formula & space group & system & method & mean nearest-neighbour (NN) distance of vanadium for a coordination number of 14 [Å] & mean nearest-neighbour (NN) distance of niobium for a coordination number of 14 [Å] \\
\hline
Nb$_{2}$V$_{2}$Pt intermetallic & P2/c & (2,2) superlattice & r2SCAN & 2.852 & 2.949 \\